formula  space group  theory  incompressibility [GPa]
CdZn3STe3  #160  GGA-PBEsol  53
RuAg3  #187  GGA-PBEsol  156